First-principles data

YScInN₃ (space group Cm, No. 8), +4.5% [001]/[010] shear strain | LDA | average electron effective mass 0.35 m₀
Ge₂Sb₂SeTe₄ (space group Cm, No. 8) | r²SCAN (remark: doubtful: the gap is so narrow that the bands may be inverted) | average electron effective mass 0.09 m₀
TiSiC₂ (space group P3m1, No. 156), ε_biax = +2% in the (0001) plane, all other strains zero | r²SCAN (remark: doubtful) | average electron effective mass 0.94 m₀
Pb₂BiNbO₆ (space group Pmm2, No. 25), at p = 4 GPa | r2SCAN+rVV10 | average electron effective mass 0.48 m₀
ordered InTe₀.₁₂₅S₀.₁₂₅Se₀.₇₅ (space group Cm, No. 8), under biaxial strain of +1.6% in the (100) plane | r2SCAN+D3(BJ) | average electron effective mass 0.11 m₀
ordered Sn₀.₂₅Ge₀.₂₅Si₀.₅O₂ (space group Imm2, No. 44), at p = 10 GPa | GGA-PBE | average electron effective mass 0.33 m₀
Sn₂PNCl₂, freestanding sheet | r²SCAN | average electron effective mass 0.19 m₀
Mg2HgTe3 (space group I-4m2) | GGA-PBEsol | average electron effective mass 0.11 m₀
ordered In₀.₇₅Ga₀.₂₅P (space group Pm, No. 6) | GGA-PBE | average electron effective mass 0.06 m₀
YNbO4 (space group P-4m2) | GGA-PBE (remark: doubtful) | average electron effective mass 0.65 m₀
Sr2PbTi3O9 (space group P4/mmm), at 16 GPa | TPSS | average electron effective mass 0.57 m₀
CsGeI₃ (caesium germanium iodide) (space group P4/mbm, No. 127), fixed CsSnI₃ cell | GGA-PBE | average electron effective mass 0.17 m₀
NaBS₂ (sodium metathioborate) (space group P2₁/c, No. 14) | GGA-PBEsol (remark: doubtful) | average electron effective mass 0.98 m₀
ordered Zn₀.₅Cd₀.₅S₀.₅Se₀.₅ (space group Pm, No. 6), uniaxially strained by +1% along [010] | GGA-PBEsol | average electron effective mass 0.10 m₀
ordered MoS₁.₅Se₀.₂₅Te₀.₂₅ (space group Pm, No. 6), +1.5% [010]/[001] shear strain | PBE+D3(BJ) | average electron effective mass 0.73 m₀
Na₂VNbO₆ (space group Fm3̄m, No. 225) | WC (remark: doubtful) | average electron effective mass 0.38 m₀
Ga7AlP3As5 (space group Cm) | GGA-PBE | average electron effective mass 0.05 m₀
ordered ZnS₀.₅Te₀.₅ (space group P3m1, No. 156), +3.38% [11̄00]/[112̄0] shear strain | GGA-PBE (remark: doubtful: the gap is so narrow that the bands may be inverted) | average electron effective mass 0.10 m₀
ordered InGa₀.₅Al₀.₅O₃ (space group R3, No. 146) | WC | average electron effective mass 0.22 m₀
h-BN (space group P63/mmc), +2% biaxial strain in the (0001) plane | BLYP | average electron effective mass 0.53 m₀
TiSnSi₂O₈ (space group Immm, No. 71), fixed SnGeSi₂O₈ cell | mBJ | average electron effective mass 2.40 m₀
ordered Ge₀.₅Si₀.₅O₂ (space group C2, No. 5), under biaxial strain of +1.6% in the (001) plane | GGA-PBE | average electron effective mass 0.56 m₀
Mg₆S₄TeSe (space group P3, No. 143) | GGA-PBEsol | average electron effective mass 0.23 m₀
ordered Cd₀.₂₅Zn₀.₇₅S₀.₅Se₀.₅ (space group Cmm2, No. 35), ε_biax = +2.4% in the (100) plane, all other strains zero | GGA-PBE | average electron effective mass 0.10 m₀